Simulation summary

Au2 Pd5 Sn1 (space group I4/mmm) | DFT (r2SCAN) | distance between nearest palladium atoms: 2.77 Å | shortest Pd–Sn distance: 2.77 Å | shortest Pd–Au distance: 2.81 Å